compound, system, functional, remark, result
near-interface N_O in an a-Al2O3/a-In3GaZn2O8 stack, "site with 1 Al, 1 Ga and 1 In neighbors in amorphous In3GaZn2O8, 0.1 Å away from interface 1", HISS, one site in one model; the glass itself may hold the carrier; includes a wider rearrangement of the stack; not converged with the cell's size; an unsure charge correction; its depth differs with its charge; the same calculation in HSE06 missed its lab check, (+4/+3) charge transition level above the VBM of amorphous In3GaZn2O8 2.38 eV
N on O's site near the interface of amorphous HfO2 on amorphous In3GaZn2O8, "2.6 Å into the amorphous In3GaZn2O8 from interface 1, at a site bonded to 3 In + 1 Zn", r2SCAN, one site in one model; a metastable level in HSE06; the glass itself may hold the carrier; includes a wider rearrangement of the stack; the same calculation in HSE06 missed its lab check, (+2/+1) charge transition level above the VBM of amorphous In3GaZn2O8 0.73 eV; (+1/0) charge transition level above the VBM of amorphous In3GaZn2O8 0.56 eV